HISS gives an N vacancy with added S near the interface of SiO2 on Si3N4 (d_int = 1.1 Å (in a-SiO2, from interface #1)) (remark: one site in one model; shallow levels aren't counted) an energetically favored charge state with the Fermi level at the top of the valence band of amorphous Si3N4 of 1 e and a stable charge state with the Fermi level at the conduction band minimum of a-Si3N4 of -1 e.